First-principles data

At the r²SCAN level, the As1 Pd1 S1(001) surface (P213) (film 11.8 angstroms in thickness) shows a specific surface energy of 0.49 J m⁻².
According to HSE, a Bi_Y center in M-yttrium orthotantalate (1 of 8 replaced) has a substitutional energy of 7.24 eV.
According to r²SCAN, a neutral Va_H center in H2 O5 S1 Zn1 (C2/c) (periodic cell with 36 atoms) has a total magnetization of the cell of 1 μB and a largest local magnetic moment (spin contribution) of 0.288 μB.
At the GGA-PBEsol level, a thin (11-20)-oriented layer of nickel(III) fluoride (roughly 10 Å in thickness, outermost F sites occupied by Cl) shows an E_vac − E_VBM of 5.84 eV.
According to LDA, the (100) surface of Fe7Si (I4/mmm) (3.9 Å film) has a magnetic moment of 2.01 Bohr magnetons per atom.
According to N12-SX, the Cd2 S3 Te1 Zn2(11-20) surface (R3m) (film 10.1 angstroms in thickness) has a calculated E_g of 2.21 eV.
According to MACE-MPA-0 (machine-learned potential), Ag3 Cu1 Ga8 V2 Zr2 (Fmm2) has a shear sound speed (polycrystalline) of 2.333 km s⁻¹ and a Debye characteristic temperature from elastic data of 302.9 K.
According to GGA-PBEsol, Cd4 S2 Se1 Te1 (Amm2) (remark: doubtful: the gap is so narrow that the bands may be inverted) has a hole eff. mass (directional harmonic avg.) of 0.158 m₀.